First-principles data

At the PET-OMat-S (machine-learned potential) level, CaNi2Ga [P63/mmc] shows an incompressibility of 63 GPa.
According to DFT-PBEsol, Nb₃Ni₂ [P6₃/mmc] (keeping the Nb₃Pt₂ lattice) has an incompressibility of 84 GPa.
According to SevenNet-l3i5 (machine-learned potential), Mg3Zn4Te7 [Cm] has an incompressibility of 40 GPa.
At the rVV10 level, LiHfRhPb [F4̄3m] shows an incompressibility of 113 GPa.